VFeIrBe [F-43m, cubic] | DFT-r2SCAN | calculated density 11.26 g/cm^3 | cohesion energy 5.47 eV per atom | D(EF) 0.064 per eV per atom
Na6H(CN2)2F [P-3m1, trigonal] | DFT-HSE06 | high-frequency dielectric constant 2.52 | lowest zone-centre optical mode frequency -86 cm-1 | maximum zone-center phonon frequency with LO-TO splitting 2142 cm-1
Li4SeBr2 [R3m] | DFT-r2SCAN | high-frequency dielectric constant 3.19
NH4SiH2Cl [P-1, triclinic] | r2SCAN+rVV10 | calculated density 1.42 g/cm^3 | formation energy with respect to competing phases 39 meV atom⁻¹ | cohesion energy 3.21 eV per atom
K2LuInSe4 [R-3m, rhombohedral] | DFT-r2SCAN | calculated density 5.14 g/cm^3 | formation energy with respect to competing phases 28 meV atom⁻¹ | cohesion energy 3.84 eV per atom
CuAuH2S2 [P2/c, monoclinic] | DFT-r2SCAN | high-frequency dielectric constant 5.74
LiSc2O3 [Cmmm, orthorhombic] | r2SCAN, for the best-conducting or the mean polarisation | photon energy at which the interband ε2 reaches 1 for the best-conducting or the mean polarization 1.12 eV | lowest plasmon energy (best-conducting or mean polarization) 2.65 eV
AcCdSnH [P3m1, trigonal] | r2SCAN+rVV10 | calculated density 8.24 g/cm^3 | formation energy with respect to competing phases -1 meV atom⁻¹ | cohesion energy 3.37 eV per atom